First-principles data

r2SCAN meta-GGA gives MgAgAl3 (P2_1/m) a states at the Fermi level per eV per atom of its element (Ag 4d) of 0.041 and a states at the Fermi level per eV per atom of its element (Al 3p) of 0.26. r2SCAN meta-GGA gives BaNi5Sb2 (Immm) a permittivity at 633 nm (ε1) of -5.0 and a permittivity at 633 nm (ε2) of 12.